Calculated properties

According to ωB97M-V//ωB97X-D3(BJ), the gas-phase dissociation Si(CH2SiMe3)F3⁻ → Si(CH2SiMe3)F2 + F⁻ (remark: not checked against measurements; the ion is at best metastable; a dipole-bound anion wouldn't show in this basis) has a dissociation energy at 0 K of 2.87 eV.

According to ωB97M-V//ωB97X-D3(BJ), ZnH(NiPr2)⁻(g) → ZnH⁻(g) + NiPr2(g) (remark: not checked against measurements; the ion is at best metastable) has a dissociation energy at 0 K of 1.89 eV.

According to ωB97M-V//ωB97X-D3(BJ), the gas-phase dissociation GeCl3(O2CH)⁻ → GeCl3 + O2CH⁻ (remark: not checked against measurements) has a dissociation energy at 0 K of 2.29 eV.

At the ωB97M-V//ωB97X-D3(BJ) level, the gas-phase dissociation GaF3⁻ → GaF2⁻ + F (remark: not checked against measurements) shows a dissociation energy at 0 K of 4.00 eV.

At the ωB97M-V//ωB97X-D3(BJ) level, the gas-phase dissociation Ni(MeCp)2⁻ → Ni(MeCp) + MeCp⁻ (remark: not checked against measurements) shows a dissociation energy at 0 K of 2.40 eV.

At the ωB97M-V//ωB97X-D3(BJ) level, the gas-phase dissociation Si(nPr)F2⁻ → SiF2 + nPr⁻ (remark: not checked against measurements) shows a dissociation energy at 0 K of 3.30 eV.

At the ωB97M-V//ωB97X-D3(BJ) level, the gas-phase H-loss channel [As2H4]⁺ → [AsH2AsH]⁺ + H (parent molecule: diarsane) (remark: not checked against measurements) shows a dissociation energy at 0 K of 2.49 eV.

At the ωB97M-V//ωB97X-D3(BJ) level, the gas-phase dissociation ZrCp2Me2⁻ → ZrCpMe2 + Cp⁻ (remark: not checked against measurements) shows a dissociation energy at 0 K of 2.75 eV.

At the ωB97M-V//ωB97X-D3(BJ) level, the gas-phase dissociation Se(SiMe3)F⁻ (rearranged) → SeF⁻ + SiMe3 (remark: not checked against measurements) shows a dissociation energy at 0 K of 3.21 eV.

According to ωB97M-V//ωB97X-D3(BJ), the gas-phase dissociation ZnH(hmds)⁻ → Zn(hmds) + H⁻ (hmds: bis(trimethylsilyl)amido) (remark: not checked against measurements; the ion is at best metastable) has a dissociation energy at 0 K of 2.72 eV.

At the ωB97M-V//ωB97X-D3(BJ) level, the gas-phase fragmentation of SiHF2Cl⁺ to H⁺ and neutral SiF2Cl (remark: not checked against measurements) shows a dissociation energy at 0 K of 5.45 eV.

According to ωB97M-V//ωB97X-D3(BJ), the gas-phase F-loss channel [PbOF2]⁺ → [PbOF]⁺ + F (remark: not checked against measurements; a ground state's spin is unsure) has a dissociation energy at 0 K of 1.07 eV.

At the ωB97M-V//ωB97X-D3(BJ) level, the gas-phase dissociation ZnEt(OH)⁺ → ZnEt⁺ + OH (remark: not checked against measurements) shows a dissociation energy at 0 K of 1.95 eV.

According to ωB97M-V//ωB97X-D3(BJ), the gas-phase dissociation NHtBu⁺ (rearranged) → tBu⁺ + NH (parent molecule: tert-butylaminyl radical) (remark: not checked against measurements) has a dissociation energy at 0 K of 5.00 eV.

According to ωB97M-V//ωB97X-D3(BJ), the gas-phase dissociation Rh(hfac)(CO)⁺ → Rh(CO) + hfac⁺ (rearranged) (hfac: hexafluoroacetylacetonato) (remark: not checked against measurements) has a dissociation energy at 0 K of 5.20 eV.

At the ωB97M-V//ωB97X-D3(BJ) level, PF3⁺ formation by elimination of neutral Rh(CO) from gas-phase Rh(CO)(PF3)⁺ (remark: not checked against measurements) shows a dissociation energy at 0 K of 5.17 eV.

At the ωB97M-V//ωB97X-D3(BJ) level, the gas-phase fragmentation of SnFI⁺ to I⁺ and neutral SnF (remark: not checked against measurements) shows a dissociation energy at 0 K of 3.90 eV.

At the ωB97M-V//ωB97X-D3(BJ) level, the gas-phase dissociation Pt(CO)2(SMe2)⁻ → Pt(CO)2⁻ + Me2S (remark: not checked against measurements) shows a dissociation energy at 0 K of 0.23 eV.

According to ωB97M-V//ωB97X-D3(BJ), the gas-phase dissociation Mg(NMe2)(OH)⁺ → Mg(NMe2)⁺ + OH (remark: not checked against measurements; a structure keeps a stray imaginary mode; a ground state's spin is unsure) has a dissociation energy at 0 K of 4.21 eV.

At the ωB97M-V//ωB97X-D3(BJ) level, the gas-phase fragmentation of LaOBr⁺ to Br⁺ and neutral LaO (remark: not checked against measurements) shows a dissociation energy at 0 K of 7.11 eV.

According to ωB97M-V//ωB97X-D3(BJ), CO elimination from gaseous MoCl2(CO)2⁺ yielding MoCl2(CO)⁺ (remark: not checked against measurements) has a dissociation energy at 0 K of 1.44 eV.

According to ωB97M-V//ωB97X-D3(BJ), the gas-phase fragmentation of MnBr(CO)3⁺ to Br⁺ and neutral Mn(CO)3 (remark: not checked against measurements; far from the other functionals) has a dissociation energy at 0 K of 8.50 eV.

At the ωB97M-V//ωB97X-D3(BJ) level, the gas-phase fragmentation of YCl3⁺ to Cl⁺ and neutral YCl2 (remark: not checked against measurements) shows a dissociation energy at 0 K of 7.73 eV.

According to ωB97M-V//ωB97X-D3(BJ), the gas-phase dissociation SnCl3(NEt2)⁻ → SnCl2(NEt2) + Cl⁻ (remark: not checked against measurements) has a dissociation energy at 0 K of 1.64 eV.